| crystal | space group | method | cell volume per atom [Å^3/atom] |
|---|---|---|---|
| hexagonal SrNiSb | P6₃/mmc | r2SCAN+rVV10 | 24.9 |
| monoclinic La₃Ti₃O₈Se₂ | P2₁/m | r2SCAN+U | 16.0 |
| orthorhombic Ce₃TiO₇ | Cmcm | r2SCAN+U | 13.9 |
| orthorhombic TlCeCdTe₃ | Cmcm | r2SCAN+rVV10 | 34.3 |